Calculated properties

## monoclinic La3NTeSe(110) surface (P2_1/m), d_slab = 3.8 Å
HSE03 results
ionization potential: 2.62 eV

## Mg3Y2Co2 (Cmmm), (100) surface, 3.7 Å film
PBEsol results
density of states within about 0.2 eV of the Fermi level: 0.953 states/eV per atom
spin polarisation near the Fermi level: -27.95 %
largest spin moment on one atom: 1.097 μB

## tetragonal Al5RhRu4(110) surface (P4/m), d_slab = 9.4 Å
HSE06 results
remark: doubtful: it includes the strain energy of another functional's geometry
surface energy: 2.85 J/m²

## Ir2Cr, film, in (001) orientation,, ~8 Å thick ({0001} of the parent hexagonal lattice), outermost Ir replaced by Au
PBEsol results
remark: doubtful
mean distance to the nearest neighbour: 2.579 Å
height between the outermost atoms: 7.051 Å
distance from a replaced site to the nearest atom of the rest of the film: 2.631 Å

## PtSn2S5Se, neutral tin-site vacancy (VSn) (next to 5 S and 1 Se) in a sheet, 27-atom host supercell
PBEsol results
remark: doubtful
ionization potential: 6.10 eV

## rhombohedral ZnGaInO4 (R3m), rhenium-on-gallium substitution (ReGa), substituted fraction x = 1/4
r2SCAN+D3(BJ)-ATM results
net spin moment of the cell: 3.975 μB

## orthorhombic K5H4F(100) surface (Immm), d_slab = 5.9 Å
LDA results
computed band gap: 2.41 eV

## tetragonal Al4AuSc5(101) surface (P4/mmm), d_slab = 9.9 Å
PBEsol results
surface energy: 1.64 J/m²

## tetragonal BiPt12Mg3 (P4/mmm), neutral platinum-site vacancy (VPt) (site 1 of 5), 32-atom supercell, elemental reference states
r2SCAN results
defect formation energy: 2.05 eV

## tetragonal HgCd2MgSe4 (I-42m), bismuth-on-magnesium substitution (BiMg), substituted fraction x = 1/4
HSE06 results
computed widest gap near the Fermi level: 1.146 eV
computed gap between filled and empty levels: 0.000 eV

## Nb3S4 (P63/m)
PBEsol results
volume: 18.7 Å³ per atom

## orthorhombic WTaSe4 (Pmma), neutral selenium-site vacancy (VSe) (next to 2 Ta and 1 W), 24-atom host supercell
r2SCAN results
remark: doubtful: the average over energy may be far from the value at the Fermi level itself, and can even change the other way
density of states within about 0.4 eV of the Fermi level: 0.292 states/eV per atom

## ScAl2Si2 (P-3m1), (0001) surface, 18.5 Å film
MS2 results
density of states within about 0.2 eV of the Fermi level: 0.425 states/eV per atom

## La3IrNi2Sn3 (P-62m), (10-10) surface, 19.2 Å film
HSE06 results
computed band gap: 0.00 eV

## tetragonal SnBe2Li4Ge (P-4m2)
r2SCAN results
energy of mixing from Li2BeSn and Li2BeGe in the F-43m structure: 12.61 meV/atom

## rhombohedral RhLaSr2(11-20) surface (R3m), d_slab = 4.1 Å
HSE06 results
computed band gap: 0.00 eV